DFT results

r²SCAN+rVV10 predicts that K4AsBr (space group I41/amd) has a 3p orbital population per K atom (occupied states) of 6.0, a potassium 3p band centre (filled states only, valence band top at zero) of -14.97 eV, a 4s orbital population per As atom (occupied states) of 1.8, an arsenic 4s band centre (filled states only, valence band top at zero) of -8.51 eV, a 4p orbital population per As atom (occupied states) of 4.8 and an arsenic 4p band centre (filled states only, valence band top at zero) of -0.37 eV.
r²SCAN+rVV10 gives β-ReCl4 (space group P2/c) a mean atoms-in-molecules (AIM) basin volume for Re of 13.0 Å³ and a mean atoms-in-molecules (AIM) basin volume for Cl of 26.4 Å³.
r²SCAN+rVV10 gives La6SiAs2Te3 (space group C2/m) a theoretical energy band gap of 0.00 eV.
HSE06 gives PbUTe2O8 (space group P21/c) a theoretical energy band gap of 3.45 eV.
r2SCAN predicts that Y2Pa2Se7 (space group Imm2) has a dNN(Y–Se) of 2.83 Å and a dNN(Pa–Se) of 2.85 Å.
r2SCAN predicts that LaCuMg2Se4 (space group Cmcm) has an E_form of -1.46 eV per atom.
r2SCAN gives Y2Al3Sn (space group Pmm2) a nearest-neighbour Al–Al distance of 2.49 Å, a dNN(Al–Sn) of 2.61 Å and a dNN(Y–Al) of 3.17 Å.
r2SCAN gives SrNiRh2Ga4 (space group R-3m) a single-crystal elastic constant C11 of 189 GPa, a single-crystal elastic constant C12 of 87.9 GPa, a single-crystal elastic constant C13 of 48.6 GPa, a single-crystal elastic constant C33 of 115 GPa, a single-crystal elastic constant C44 of 40.6 GPa and a single-crystal elastic constant C14 of -24.6 GPa.
r²SCAN+U predicts that BaTi6O12 (space group P-1) has an average Bader charge of Ba of 1.70 e, an average Bader charge of Ti of 2.28 e and an average Bader charge of O of -1.28 e.
r2SCAN predicts that NaLi2Np3S6 (space group C2/m) has an E_form of -1.90 eV per atom.
r2SCAN predicts that LaCuGa4 (space group Cmcm) has an average Bader charge of La of 1.37 e, an average Bader charge of Cu of -0.50 e and an average Bader charge of Ga of -0.22 e.
r²SCAN+U gives LiCaCrF6 (space group P312) a Cr magnetic moment of 2.41 μB.
r2SCAN gives CaIrO3 (space group Cmcm) a Fermi-level DOS projected onto Ca 3d orbitals (per eV per Ca atom) of 0.013, a Fermi-level DOS projected onto Ir 5d orbitals (per eV per Ir atom) of 0.70 and a Fermi-level DOS projected onto O 2p orbitals (per eV per O atom) of 0.15.
r2SCAN predicts that Hf2RhGa2 (space group C2/m) has a volume per atom of 17.6 Å^3/atom.
r²SCAN+rVV10 predicts that ZrSe2S (space group P21/m) has a volume per atom of 23.5 Å^3/atom.
r2SCAN predicts that TiWP2 (space group P-3m1) has an imaginary part of the interband dielectric function at 3 eV of 15 and an imaginary part of the interband dielectric function at 5 eV of 10.
r2SCAN gives Y3Ag (space group Pnma) a mean imaginary dielectric constant ε₂ due to interband transitions at wavelengths of 800 to 2500 nm of 33.
r²SCAN+rVV10 predicts that NiAsTe4 (space group P2/m) has a bulk elastic modulus of 38 GPa.
HSE06 gives KInP (space group C2/m) a theoretical energy band gap of 1.20 eV.
r²SCAN+rVV10 gives RbNaVTe3 (space group Cmcm) a mean atoms-in-molecules (AIM) basin volume for Rb of 32.8 Å³, a mean atoms-in-molecules (AIM) basin volume for Na of 10.2 Å³, a mean atoms-in-molecules (AIM) basin volume for V of 12.5 Å³ and a mean atoms-in-molecules (AIM) basin volume for Te of 53.2 Å³.
r2SCAN gives Hf3NbN (space group Pm-3m) a dNN(Hf–N) of 2.22 Å and a dNN(Hf–Nb) of 3.14 Å.
r2SCAN predicts that CuTi4Se8 (space group F-43m) has a volume per atom of 21.8 Å^3/atom.
r2SCAN gives YCoAl3 (space group Pnma) a dNN(Co–Al) of 2.33 Å and a dNN(Y–Co) of 3.01 Å.
r2SCAN predicts that Zr4ZnAs (space group P4/mcc) has an imaginary part of the interband dielectric function at 3 eV of 12 and an imaginary part of the interband dielectric function at 5 eV of 8.4.